First-principles data

Crystal & System & Method & Remark & sum of As atomic spin populations [electrons] & sum of Ga atomic spin populations [electrons] & sum of O atomic spin populations [electrons] & sum of Se atomic spin populations [electrons] \\
\hline
ZB gallium monoarsenide & pair made of O at the As position and Se at the As position, q = +1, S = 1/2, approximate Cs symmetry & DFT-HSE06 & this charge is never the stable one & 0.29 & 0.57 & 0.08 & 0.05 \\